DFT results

Formula	Symmetry	Case	Method	Remark	Result
Ga2AlN3	No. 156	-	r2SCAN	-	calculated density 5.22 g/cm3; energy above the convex hull of competing phases 18 meV per atom; cohesive energy per atom 4.90 eV/atom
Al2SiTe	No. 122	-	HSE06	-	magnetic moment per atom 0.00 Bohr magnetons per atom
Zr2MnNiPt2Sb3	No. 44	-	r2SCAN	-	largest site-resolved magnetic moment 4.22 μ_B; saturation magnetic polarisation Js 0.00 T; absolute spin polarisation at the Fermi level 0.00 %; energy of the lowest non-ferromagnetic order relative to the ferromagnetic state -7 meV per magnetic atom
TaW3O12(NO2)	R-3m	element: O	HSE06, with a core hole	-	spread of O 1s binding energies across sites (HSE06) 8.21 eV
La8LuAgSi6O26	P3	-	r2SCAN	-	ΔHf -3.44 eV/atom
Sc2SeS2	No. 166	temperature: 300	r2SCAN+rVV10	-	largest principal value of the r2SCAN BTE lattice thermal conductivity tensor at 300 K 11.88 W m⁻¹ K⁻¹; isotropic average of the lattice thermal conductivity tensor at 300 K without isotopic disorder (phonon Boltzmann equation, r2SCAN meta-GGA) 8.64 W m⁻¹ K⁻¹; four-phonon scattering fraction for heat-carrying modes at 300 K from the Boltzmann transport equation with r2SCAN 9.4 %; phonon mean free path at 50% cumulative lattice thermal conductivity at 300 K (BTE, r2SCAN) 31.3 nm; lattice contribution to the thermal conductivity along a at 300 K (Boltzmann transport, r2SCAN functional) 11.88 W m⁻¹ K⁻¹; component of the lattice thermal conductivity tensor along b at 300 K (DFT-r2SCAN, BTE) 11.88 W m⁻¹ K⁻¹
Tb2MgNi6Al8Si	No. 65	-	PBEsol	-	volume per atom 15.0 Å^3/atom
Cd2In6Sn2AsP9	No. 1	-	Boltzmann equation in r2SCAN+rVV10	-	ratio of largest to smallest principal lattice thermal conductivity at 300 K from the phonon Boltzmann equation at the r²SCAN level 1.10; lattice thermal conductivity along the least conductive direction at 300 K (BTE, r2SCAN) 19.03 W m⁻¹ K⁻¹; ⟨Γ/ω⟩ (phonon BTE, r2SCAN, 300 K) 0.52 %; direction-averaged lattice thermal conductivity κL at 300 K from dispersion-corrected r2SCAN 19.9 W m⁻¹ K⁻¹
KCd4P3	No. 166	-	HSE06	-	calculated VBM–CBM gap 0.62 eV
CuHg2CdGaTe5	No. 20	(170) surface plane	r2SCAN+rVV10	perhaps lowered by a distortion	E_surf 0.39 J/m^2
wurtzite iron mononitride	No. 186	(21-30) surface plane, no spin	PBEsol	-	E_surf 1.56 J/m^2
MgS2O6Cl2	No. 147	-	HSE06	-	calculated minimum vertical gap between the valence and conduction bands 6.48 eV
ReRuB	Cmmm	-	r2SCAN	-	ΔHf 0.24 eV/atom
AlVO4	P-1	-	r2SCAN+rVV10	-	calculated VBM–CBM gap 3.51 eV
Ta3C2	No. 164	-	r2SCAN	-	magnetic moment per atom 0.00 Bohr magnetons per atom
TiSi5O12	No. 5	-	r2SCAN	without LO-TO splitting	maximum zone-center phonon frequency (no LO-TO splitting) 1202 cm^-1